Compound & Space group & System & Theory & Remark & Result \\
\hline
bare α-quartz SiO2(0001), closed by siloxane bridges & - & reaction H2O → OH* + H* (dissociative adsorption), 1.44 nm² cell & r2SCAN+rVV10 & the saddle covers only part of the step & saddle-point distance R(H···O) of the bond formed in the reaction 1.05 angstrom; saddle-point distance R(O···Si) of the bond formed in the reaction 1.79 angstrom; saddle-point distance R(H···O) of the bond broken in the reaction 1.47 angstrom; saddle-point distance R(O···Si) of the bond broken in the reaction 1.78 angstrom; transition-state ν_imag (lower bound) 446 1/cm \\
gas-phase reaction Al(CH3CH(CH3)O)(CH3)2 + cyclo[NHSiH2NHSiH2] → Al(cyclo[NSiH2NHSiH2])(CH3)2 + CH3CH(CH3)OH & - & second reactant: a molecular model of a silazane ring of two Si; surface modeled: silicon nitride & transition-state theory with Eckart tunneling on ωB97M-V//ωB97X-D3(BJ) & not checked against measurements; a structure keeps a stray imaginary mode; overstated, as the saddle lies below the reactants & high-pressure-limit log₁₀(reaction efficiency per collision) at 100 °C -3.6; high-pressure-limit log₁₀(reaction efficiency per collision) at 200 °C -3.4; high-pressure-limit log₁₀(reaction efficiency per collision) at 300 °C -3.8; high-pressure-limit log₁₀(reaction efficiency per collision) at 400 °C -4.2 \\
dissociation of SiH₂I₂* into SiHI₂* and H* on the Si-terminated TiSi(210) surface (lattice parameters b < c < a) & - & - & harmonic transition-state theory on rev-vdW-DF2 & this method missed its lab check on barriers; a bond is so stretched that an adsorbate may be little more than its pieces; it probably has a faster way to split & log10 of the site-normalized backward rate constant in s⁻¹ at unit coverages, 300 °C 9.0 \\
SiHN(C(CH₃)(NCH(CH₃)₂))(CH(CH₃)₂)* → SiN(C(CH₃)(NCH(CH₃)₂))(CH(CH₃)₂)* + H* on Co(0001) & - & - & harmonic transition-state theory on rev-vdW-DF2 & this method missed its lab check on barriers & log10(k_f/s⁻¹) at 200 °C 8.1; log10(k_f/s⁻¹) at 300 °C 8.8; log10(k_f/s⁻¹) at 400 °C 9.3; log10 of the site-normalized backward rate constant in s⁻¹ at unit coverages, 300 °C 5.7 \\
gas-phase dissociative ionization e⁻ + Zn(allyl)Cl → ZnCl + allyl⁺ + 2 e⁻ & - & - & B2GP-PLYP-D3(BJ)//ωB97X-D3(BJ) & not checked against measurements & thermochemical onset at 0 K 10.45 eV \\
reaction 7 AlH3(N(CH3)3)(g) + Ti(CH3)Cl3(g) → Al3Ti(s) + AlH2(CH3)(g) + 3 AlH2Cl(g) + 7 N(CH3)3(g) + 13/2 H2(g) & - & - & ωB97M(2) with measured sublimation enthalpies and rev-vdW-DF2's formation energy of the solid & the same calculation in ωB97M-V missed its lab check & Δ_rH(298 K) 2.53 eV \\
ZrF₄(s) & C2/c & etch reaction ZrF4(s) + HNMe2(g) → ZrF3(NMe2)(g) + HF(g) & r2SCAN+rVV10 & - & energy change of the overall reaction per etched atom 3.72 eV \\
non-crystalline In–Ga–Zn oxide with [In]:[Ga]:[Zn] = 3:1:2 & - & In atom (with a share of the trapped electrons; neighbours O at 2.15, 2.16, 2.22 and 2.31 Å; nearest metal In at 2.82 Å; 2.38 Å from the defect) at interstitial H (charge -1; as a hydroxyl; nearest metals Zn at 2.3 Å, In at 2.4 Å, In at 2.7 Å, In at 2.8 Å and In at 3.0 Å) & r²SCAN & such values missed their lab check, which had only other elements; a learned potential made the glass; metals trap two of the electrons, and in HSE06 such forms are almost never as stable as charge +1; includes a lasting rearrangement of the glass & nuclear quadrupole interaction constant C_Q(¹¹⁵In) 220 MHz; asymmetry η_Q of the quadrupole coupling tensor 0.39 \\
reaction MoBr(g) → Mo(g) + Br(g) & - & - & PBE0-D3(BJ)//ωB97X-D3(BJ) & not checked against measurements; includes a large, rough spin-orbit shift & bond dissociation energy at 0 K 3.20 eV \\
adlayer of chd on Rh(211) & - & 1.78 nm² cell, chd: 1,3-cyclohexadiene & r2SCAN+rVV10//rev-vdW-DF2 & not checked against measurements; the slab's lower magnetic state isn't used & E_ads per adsorbate at 0.6 nm⁻² (average, negative = bound) -3.31 eV; E_ads per adsorbate at 1.1 nm⁻² (average, negative = bound) -3.28 eV; E_ads per adsorbate at 1.7 nm⁻² (average, negative = bound) -3.24 eV; E_ads per adsorbate at 2.2 nm⁻² (average, negative = bound) -3.21 eV; E_ads per adsorbate at 3.4 nm⁻² (average, negative = bound) -2.28 eV \\
a free-standing (101) film of 8 cation layers cut from monoclinic (P21/c) ZrO2 & - & bare & r2SCAN+rVV10 & not checked against measurements & effective CN in cation plane 1, numbered from the surface inward and averaged over both faces 4.8; effective CN in cation plane 2, numbered from the surface inward and averaged over both faces 5.9; effective CN in cation plane 3, numbered from the surface inward and averaged over both faces 6.7; effective CN in cation plane 4, numbered from the surface inward and averaged over both faces 6.6 \\
step in which adsorbed CCHCHCHC and adsorbed O react to give adsorbed CCHCCHC and adsorbed OH on Ni(111) & - & - & RPBE//rev-vdW-DF2 & not checked against measurements & ΔE of reaction with adsorbates at infinite separation 1.29 eV \\